formula	system	theory	Bi-N distance [Å]
gaseous Bi(NMe2)⁺	doublet, cation of: (dimethylamido)bismuth	ωB97X-D3(BJ)	2.015